Within r2SCAN with HSE06 band edges, Si on Ga's site in monoclinic GaAlO3 [C2/m] is found to have a (0/+) donor level above the valence band of 5.08 eV and a (0/+) donor level below the conduction band of 0.05 eV.
Within DD-RSH-CAM, V_P in CuAu-ordered In0.5Ga0.5P [#115] is found to have an emission FWHM at room temperature for hole capture in charge state 0 of 0.34 eV.
Within DFT-HSE06, the (100) surface plane of zinc aluminum selenide [#82] (top layer a half-occupied layer of Se, then ZnAl2, from the bulk band edges) is found to have a CBM depth below vacuum of 4.1 eV.
Within r2SCAN+rVV10, the (001) surface plane of NbSbF10 [#2] (top layer F, then F and F) is found to have a calculated electronic band gap of the surface of 5.46 eV.
The (100) surface plane of AgNb2PS10 [#15] (top layer S, then 2 S, from the bulk band edges) was studied in r2SCAN+rVV10, where its CBM depth below vacuum equals 3.9 eV.
The (11-2) surface of La2Si3O9 [C2/m] (ending in O over O and 2 O, from the bulk band edges) was studied in DFT-HSE06, where its ionization potential (IP) equals 8.0 eV.
The (11-20) surface of Cd2TeSe [R3m] (ending in Cd2TeSe over Cd2TeSe) was studied in r2SCAN+rVV10, where its mean of the two principal surface stresses (tension positive) equals 0.4 N/m.
Sn on Sb's site in MgSb2O4 [P42/mbc] was studied in r2SCAN with HSE06 band edges (remark: further charges may be stable), where its (-/0) acceptor level above the valence band equals 1.58 eV and its (-/0) acceptor level below the conduction band equals 1.84 eV.
Within DFT-r2SCAN, the (0001) surface of Ti6In2N [P-3m1] (ending in 2 Ti over TiIn) is found to have a mean of the two principal surface stresses (tension positive) of 1.4 N/m.
Within r2SCAN+rVV10, intermetallic CaLaNi2 [#160] is found to have a layer thickness d (between outermost atomic centres) of 3.58 Å, a monolayer strain on release from the crystal of 0.8 %, an interlayer distance in the bulk crystal of 7.28 Å and a distance of closest approach between atoms of different layers of 4.26 Å.
Within DFT-HSE06, a random alloy of InAs0.244Sb0.756 [F-43m] is found to have a calculated Eg^SOC of 0.06 eV and a calculated bowing constant of the band gap of 0.63 eV.
Within r2SCAN with HSE06 band edges, V_Ba in barium titanium nitride Ba4TiN4 [#2] (Wyckoff position 2i (0.25, 0.73, 0.46), chemical potentials set by the decomposition products) is found to have a formation energy for EF in the middle of the band gap of 1.17 eV.